1. wurtzite-stannite MgCu2SiS4, Sb atom occupying a Si lattice site (SbSi), 1 in every 4 substituted: r2SCAN+D3(BJ)-ATM total magnetization of the cell 1 μ_B, maximum atom-resolved spin moment 0.177 μ_B